A C atom (bonded to 3 H and C; one of 3 alike) of intact adsorbed GaEt3 on pristine TiN(100) (coverage 0.86 per nm²) was studied in RPBE ΔSCF on r2SCAN+rVV10 geometries (remark: its lab check passed, but had no case like this; the hole is probably overscreened in this small cell), where its C 1s core-level binding energy (CLBE, Fermi-level reference, aligned to one measured peak) equals 285.68 eV.
An O atom (neighbours Ga at 1.84 Å (which has 4 O), Zn at 1.94 Å (4 O), Ga at 1.97 Å (5 O)) in amorphous oxide with a metal composition of In:Ga:Zn = 2:2:1 (defect-free, quenched sample 2, 1 eV broadening, energy scale calibrated to ZnO's measured peak) was studied in r2SCAN with half a core hole (remark: not checked against measurements; a learned potential made the glass), where its O K-edge absorption intensity at the top of peak 1 of 3 (as a cross section) equals 1.10 Mb, its O K-edge absorption cross section at the 2nd of 3 peaks equals 1.12 Mb and its σ_abs at the 3rd of 3 O K-edge peaks equals 0.90 Mb.
A Zn atom (bonded to 4 O at 1.90 to 2.02 Å) in low-density amorphous InGaZnO4 (5.24 g/cm³) (defect-free, quenched sample 5) was studied in r2SCAN (remark: such values missed their lab check; a learned potential made the glass), where its nuclear quadrupole coupling constant C_Q of ⁶⁷Zn equals -17.3 MHz and its electric field gradient asymmetry parameter equals 0.50.
the reaction NH* + O* → OH* + N* on Ru(10-15) was studied in rev-vdW-DF2, where its nitrogen-hydrogen distance in the activated complex (bond being broken) equals 1.24 angstrom, its forming H-O bond distance at the TS equals 1.25 angstrom, its ν‡ (magnitude of the imaginary frequency, fixed slab) equals 1247 cm-1, its net Bader charge of the adsorbate at the transition state equals -1.39 e and its ΔZPE‡ (forward) equals -0.11 eV.
The etch reaction ZrF4(s) + NH3(g) → ZrF3(NH2)(g) + HF(g) of ZrF4 (bulk) (C2/c) was studied in RPBE//r2SCAN+rVV10 (remark: only r2SCAN+rVV10 has a lab check's verdict), where its overall reaction energy per atom removed equals 1.63 eV.
An O atom (bonded to C and Al; accepting an H bond from O; one of 2 alike) of intact adsorbed Al(OMe)3 on α-cristobalite SiO2(101) surface with 4.9 single silanol groups per nm² (coverage 0.61 per nm²) was studied in r2SCAN ΔSCF on r2SCAN+rVV10 geometries (remark: its lab check passed, but had no case like this), where its O 1s XPS binding energy referred to the vacuum level of the surface before adsorption and calibrated to a single measured peak equals 537.05 eV, its O 1s binding energy shift relative to the substrate peak equals -0.92 eV, its O 1s initial-state shift vs. the substrate line equals -0.97 eV and its final-state contribution to the O 1s core-level shift relative to the substrate peak equals 0.05 eV.
adsorbed TiI2 on Si-terminated C54-TiSi2(111) was studied in optB88-vdW//rev-vdW-DF2 (remark: the same calculation in rev-vdW-DF2 missed its lab check), where its ΔE_f (vs. Ti(s), HI(g), H2(g)) equals -4.00 eV.
V_O + H near the interface of a-Al2O3 on a-InGaZnO4 (2.0 Å into the amorphous Al2O3 from interface 1) was studied in r2SCAN (remark: one site in one model; shallow levels aren't counted; the passivant doesn't stay bonded at the defect; includes a wider rearrangement of the stack; its depth differs with its charge), where its charge state stable throughout the band gap of amorphous InGaZnO4 equals 3 e.
the Σ31 (651)[-111] symmetric tilt grain boundary in CsCl-type RhAl was studied in PBEsol (remark: not checked against measurements), where its specific grain boundary energy equals 1.362 J/m^2.
Within r2SCAN+rVV10, β-Si3N4(10-10) with 4.5 HCl/nm² adsorbed on the bare surface (1.32 nm² cell) (remark: a rebuilt layer, which a real surface needn't reach; from a provisional projection) is found to have an average ICOHP of the Cl-Si bonds for added Cl coordinated to 1 Si of -7.53 eV and a mean ICOBI per Cl–Si bond, added Cl with 1 Si neighbours of 0.85.
Within ωB97M-V//r2SCAN+rVV10, the reaction O-[C3H7Cl2Si]* + Hf(NMe2)4 → O-Hf(NMe2)3* + [C3H7Cl2Si]NMe2* (Hf(NMe2)4 = tetrakis(dimethylamido)hafnium) at a full inhibitor layer of trichloro(propyl)silane (bound by Si(nPr)Cl3 + H* → SiC3H7Cl2* + HCl; 2.5 per nm²) on amorphous HfO2 with 6.7 OH per nm² (1.19 nm² cell) (remark: not checked against measurements; one patch of a glass that a learned potential made; other bonds change too) is found to have an adsorbed-product state energy with respect to the isolated reactants of -0.44 eV.
Within B3LYP-D4/C-PCM with 12 explicit outer waters, aqueous [NbO(C2H4NO2)(OH)2(H2O)] (octahedral, singlet, ligand bound by 1 amine N and 1 carboxyl O; ligand, in any protonation state: glycinate) is found to have an average distance from niobium to the coordinated carboxyl oxygen of 2.099 angstrom, a mean niobium–amine nitrogen bond length of 2.317 angstrom, an average Nb=O bond length of 1.739 angstrom, a ⟨r(Nb–O_OH)⟩ of 1.942 angstrom, an average Nb–OH₂ bond length of 2.420 angstrom and a n_HB donated to outer-shell waters of 4.
the gas-phase dissociative ionization e⁻ + AlH(NiPr2) → AlH + NiPr2⁺ (rearranged) + 2 e⁻ was studied in r2SCAN-D4//ωB97X-D3(BJ) (remark: not checked against measurements), where its thermochemical threshold at 0 K equals 7.81 eV.
the gas-phase protolysis Pt(acac)2 + CH3OH → Pt(CH3O)(acac) + Hacac (Hacac: acetylacetone (enol), acac: acetylacetonate) was studied in PBE0-D3(BJ)//ωB97X-D3(BJ) (remark: the same calculation in ωB97M-V missed its lab check on transition metals' reaction enthalpies), where its 298 K reaction enthalpy equals 195.9 kJ/mol.
A Cl atom (bonded to Sn; one of 4 alike) of gaseous tin tetrachloride (SnCl4) (isolated molecule) was studied in r2SCAN ΔSCF on r2SCAN+rVV10 geometries, where its Cl 2p3/2 ionization potential (IP, relative to vacuum, aligned to one experimental line) equals 206.28 eV, its Cl 2p3/2 binding energy shift relative to Cl bonded to H in gas-phase HCl equals -1.11 eV, its initial-state contribution to the Cl 2p3/2 core-level shift relative to Cl bonded to H in gas-phase HCl equals 0.40 eV and its electronic relaxation part of the chlorine 2p3/2 XPS shift, referenced to Cl attached to H in HCl vapour equals -1.51 eV.
Within PBEsol, the band of the rock of CH3 bonded to N (the highest in wavenumber of 3 such; 2 modes per cell) at the reacting site after the step Si-H* + HfCp(NMe2)3 → Si-Hf(C5H5)(NMe2)2* + HNMe2 on Si(100)-(2×1) with the dangling bond of each dimer atom saturated by H (1.2 nm² cell) (remark: the product may have lower forms) is found to have an intensity-weighted band centre (harmonic) of 1238 cm-1.
Within HSE06 on r2SCAN geometries, a Zn atom (bonded to 4 O; 3.09 Å from the defect) at an O vacancy holding one H (charge -1; as H on metal; the missing O was bonded to 1 In, 1 Ga and 1 Zn; nearest metals Ga at 1.6 Å, In at 2.2 Å, Zn at 2.9 Å, In at 3.3 Å and In at 3.5 Å) in amorphous oxide with a metal composition of In:Ga:Zn = 5:1:6 (remark: such values missed their lab check; a learned potential made the glass; it may ionize in a larger cell; metals trap two of the electrons, and in HSE06 such forms are almost never as stable as charge +1) is found to have a nuclear quadrupole coupling constant C_Q of ⁶⁷Zn of -18.4 MHz.
Within LAK on r2SCAN geometries, an In atom (bonded to 5 O; to 6 O without the defect; 2.56 Å from the defect) at an O vacancy holding one H (charge -1; as H on metal; the missing O was bonded to 3 In and 1 Ga; nearest metals In at 2.2 Å, In at 2.2 Å, Ga at 2.6 Å, In at 2.9 Å and In at 3.0 Å) in amorphous In-Ga-Zn oxide (In:Ga:Zn = 4:1:1) (remark: such values missed their lab check, which had only other elements; a learned potential made the glass; metals trap two of the electrons, and in HSE06 such forms are almost never as stable as charge +1; includes a lasting rearrangement of the glass; the sign means little, as η is near 1) is found to have a ¹¹⁵In quadrupolar coupling constant C_Q of -183 MHz.
Within r2SCAN, the point defect Mn_Ga in wurtzite gallium mononitride (net spin 3 μB at charge +1 and 4 μB at charge 0) (remark: such values missed their lab check) is found to have an E_rel (q = +1, from the q = 0 geometry) of 0.54 eV, a Huang-Rhys parameter for charge state +1, from the relaxed geometry of charge state 0 of 10, an effective mode energy in charge state +1, one-dimensional +1/0 configuration coordinate of 47 meV, an E_rel (q = 0, from the q = +1 geometry) of 0.63 eV, a Huang-Rhys parameter for charge state 0, from the relaxed geometry of charge state +1 of 12 and an effective mode energy in charge state 0, one-dimensional +1/0 configuration coordinate of 48 meV.
Within r2SCAN+rVV10, a shorted capacitor of polar (Pca21) Hf0.5Zr0.5O2 (001) between Zr-ended ZrN(111) electrodes (8 cation planes thick, ordered alloy, rock-salt ZrN strained to fit the film, abrupt single-domain model, polarization counted from cubic fluorite, at the interface that the polarization points away from) (remark: not checked against measurements; the electrode is strained by up to 6.7%) is found to have a number of contacts per unit area between film O and electrode Zr atoms of 22.7 per nm², a minimum distance between O in the film and Zr in the electrode of 2.20 angstrom, an average contact length d_avg from oxygen in the film to zirconium in the electrode of 2.28 angstrom, a number of contacts per unit area between film Hf and electrode Zr atoms of 12.6 per nm², a minimum distance between Hf in the film and Zr in the electrode of 3.08 angstrom and an average contact length d_avg from hafnium in the film to zirconium in the electrode of 3.53 angstrom.
the Σ5 (210)[001] symmetric tilt grain boundary in rutile SnO2 was studied in HSE06 (remark: not checked against measurements; may depend on the cell's size), where its specific grain boundary energy equals 1.447 J/m^2.
Within PBE0-D3(BJ), gaseous CrO2(OEt)2 is found to have a min. d(Cr-O) (central atom–ligand) of 1.553 angstrom, an upper end of the range of central Cr to ligand O distances of 1.728 angstrom, a partial charge on the central Cr from IAO population analysis of 1.50 e and an atoms-in-molecules (AIM) charge of the central Cr atom of 2.19 e.
an isolated pair of neutral H and Pd atoms (lowest electronic state found, relative to the separate atoms) was studied in scalar-relativistic MP2 (remark: not checked against measurements), where its V(r = 0.25 Å) equals 603.0 eV, its V(r = 0.3 Å) equals 413.0 eV, its V(r = 0.35 Å) equals 289.2 eV, its V(r = 0.4 Å) equals 204.7 eV, its V(r = 0.45 Å) equals 146.1 eV and its V(r = 0.5 Å) equals 105.2 eV.
Within r2SCAN, polar orthorhombic (Pca21) ZrO2 with Sr on 6.25% of the cation sites and compensating vacancies on 3.12% of the O sites ((001) film at 0% biaxial strain, one quasi-random Zr30Sr2O62 cell) (remark: not checked against measurements) is found to have a lattice parameter a of 5.310 angstrom, a unit-cell dimension along the b axis of 5.079 angstrom and a unit-cell edge c of 5.149 angstrom.